Simulation summary

We ran DFT (r2SCAN) on MnSiP<sub>5</sub> in P-1 and found that its magnetization M is 0.0 Bohr magnetons per atom.
When KHI<sub>2</sub> in I4/mcm is calculated with r2SCANh, the magnetization M is 0.0 Bohr magnetons per atom.
When K2ZnV2O7 in P-421m is calculated with r2SCAN+rVV10, the magnetization M is 0.0 Bohr magnetons per atom.
We ran DFT (r2SCAN) on Ga<sub>4</sub>Ca<sub>3</sub>SrSi<sub>4</sub> in P-6m2 and found that its magnetization M is 0.0 Bohr magnetons per atom.